First-principles data

[r2SCAN on HSE06 geometries] 4H-SiC (space group P63mc, no. 186), complex formed by C-site S and a Si vacancy, 4H polytype, charge 0, spin 1, on the hexagonal site of C and the hexagonal site of Si, about Cs symmetry: net spin magnetization summed over all C sites = 1.91 electrons, net spin magnetization summed over all S sites = 0.02 electrons, net spin magnetization summed over all Si sites = 0.06 electrons
[DFT-HSE06] cubic diamond (C), substitutional vanadium, charge 0, spin 1/2, about D2d symmetry: net spin magnetization summed over all C sites = 0.09 electrons, net spin magnetization summed over all V sites = 0.91 electrons